Computed values

Formula, Symmetry, Method, Average first-shell bond length around the Cl site [angstrom]
CsRbGe2Cl6, Pm, DFT (PBEsol), 2.753
InCl₃ (indium(III) chloride), "P2₁/c, monoclinic", rev-vdW-DF2, 2.426
InVP₂Cl₂, "Pm, monoclinic", PBE+D3(BJ), 2.644
Bi₂Sb₂P₃Cl₃, "Cm, monoclinic", DFT (PBEsol), 2.722